DFT results

## ordered Ga0.25Al0.75Sb (space group #25)
GGA-PBEsol results
mean atomic volume: 29 Å^3/atom

## ordered RbIn0.5Al0.5S2 (space group #10)
SevenNet-l3i5 (machine-learned potential) results
Voigt–Reuss–Hill shear modulus: 23.95 GPa
VRH Young's modulus: 61.76 GPa
Poisson's ratio (Hill): 0.289
aggregate compressional wave velocity V_P: 4.609 km/s
transverse elastic wave velocity in the polycrystal: 2.509 km/s
Debye temperature (elastic): 288.6 K

## NaCO3 (space group #167)
SevenNet-l3i5 (machine-learned potential) results
remark: without LO-TO splitting
highest optical phonon frequency at Γ: 1388 1/cm

## Rb2PbCd2Se4 (space group #12), +1% uniaxial strain along [010]
PET-OMat-S+D3(BJ) (machine-learned potential) results
mean atomic volume: 31 Å^3/atom

## AgSc2AsSe2 (space group I-4m2)
LDA results
mean atomic volume: 26 Å^3/atom

## Ta2GaB (space group #160), on the lattice of Ta2GaC
HSE results
average DOS within approximately ±0.2 eV of the Fermi level: 0.232 states/eV per atom
Fermi-surface average of v_F: 6.185 10⁵ m/s

## Sr2InSi (space group #38)
HSE results
transverse elastic wave velocity in the polycrystal: 2.614 km/s
Debye temperature (elastic): 270.0 K

## Cu2NiO2 (space group #166)
r²SCAN results
average DOS within approximately ±0.2 eV of the Fermi level: 0.391 states/eV per atom
spin polarisation of the electronic states near the Fermi level: 64.38 %
maximum local spin moment: 1.494 μ_B

## HfSc3Ir2 (space group #42)
r²SCAN results
formation energy from the elements: -0.8 eV/atom

## RbNa2H3 (space group Immm), on the lattice of CsNa2H3
HSE results
theoretical band-gap energy: 3.8 eV

## CuGe2P3 (space group Imm2)
GGA-PBEsol results
mean atomic volume: 19 Å^3/atom

## Sc6Ru2LiAg3 (space group #107)
r²SCAN+rVV10 results
mean atomic volume: 18 Å^3/atom

## ordered Mg0.5Cd0.5GeP2 (space group #82), on the lattice of MgCdSi2P4
HSE results
theoretical direct band gap: 1.989 eV

## Ta2O5 (space group Pmmn), +3% uniaxial strain along [010]
GGA-PBEsol results
E_strain: 9.211 meV per atom
uniaxial stress σ (positive in tension): 7.155 GPa

## Cu2Sb-type MnAlGe (space group P4/nmm), +1% biaxial strain in the (110) plane
r²SCAN results
a-axis length: 3.871 Å
cell length c: 6.037 Å
density ρ: 5.674 g/cm^3
average nearest-neighbor distance: 2.542 Å
shortest Al nearest-neighbour distance: 2.524 Å
longest Al bond length in the first coordination shell: 2.758 Å
observed: unstrained MnAlGe (Cu2Sb type, P4/nmm): a = 3.914, c = 5.933 Å; unstrained MnAlGe (tetragonal, P4/nmm): density = 5.65 g/cm³

## KAg2PS4 (space group I-42m)
CAM-B3LYP+SOC results
theoretical direct band gap: 6.139 eV